Ag2HgSnTe4 (space group I-42m), (101) facet by r2SCAN+rVV10 (remark: perhaps lowered by a distortion) -> surface energy γ 0.36 J m⁻²
HLi3O5W (space group P1) by HSE06 -> calculated band-gap energy 5.31 eV
Ta3V (space group P21/m), no spin by r²SCAN -> mean atomic volume 17.1 Å3/atom
As2Cu2O7 (space group Fdd2) by r2SCAN+U -> magnetic moment 0.00 μ_B/atom
Bi2Cs2InNa (space group Ibam) by HSEsol -> calculated band-gap energy 0.76 eV
O5ScSr4 (space group I4/m) by r²SCAN (remark: the magnetic order is undecided) -> unsigned degree of spin polarisation at E_F 4 %
AuNbSbTe4 (space group Cmc21) by r2SCAN+rVV10 -> mass per unit volume 7.30 g/cm3, energy relative to competing phases 80 meV/atom, atomisation energy per atom 3.57 eV atom⁻¹, density of states at the Fermi level 0.21 per eV per atom
H4Hf3O4 (space group P21/m) by r²SCAN -> calculated band-gap energy 0.00 eV
Nb2O7Zr (space group Pnna) by r2SCAN+rVV10 -> formation energy per atom -3.15 eV atom⁻¹
ordered Hg0.2Cd0.8Te (space group R3m) by a photovoltaic cell's simulation (drift-diffusion, with HSE06's gap and AMSET on r2SCAN's bands) -> monochromatic cell efficiency η at 520 nm 17.5 %, fill factor under 520 nm laser illumination 75 %, short-circuit current per unit incident power under 520 nm laser illumination 413 mA/W, open-circuit voltage under 520 nm laser illumination 0.56 V
Al2CuP5Sn2 (space group P1) by r2SCAN+rVV10 -> mean atomic volume 21.6 Å3/atom
Ca2FeN3 (space group C2/c) by r²SCAN -> calculated band-gap energy 0.23 eV
LiMgPt (space group P63/mmc) by a learned potential, on a structure that the potential relaxed and DFT didn't -> mean atomic volume of the structure optimised with a machine-learned potential and not with DFT 15.69 Å3/atom, formation energy from a machine-learning potential on its own relaxed structure without DFT relaxation -0.504 eV atom⁻¹, MLIP energy above competing phases (MLIP-relaxed structure, no DFT relaxation) 91 meV/atom
B4FeRu2Zr (space group P-6m2) by r²SCAN -> formation energy per atom -0.31 eV atom⁻¹
Mn4SnTe2 (space group I4/mmm) by HSE06 -> calculated minimum direct band gap 1.18 eV
Cl6Cs2Mo (space group Fm-3m) by r2SCAN+U+rVV10 -> shear modulus G 6 GPa, modulus of elasticity in tension 16 GPa